{"formula": "rhombohedral Cl2 Li2 Se2 Sn1", "sg": "R-3m", "case": "neutral vacancy on the selenium sublattice (VSe)", "xc": "DFT-r2SCAN", "change in total supercell magnetisation on introducing a vacancy [μ_B]": 0.00}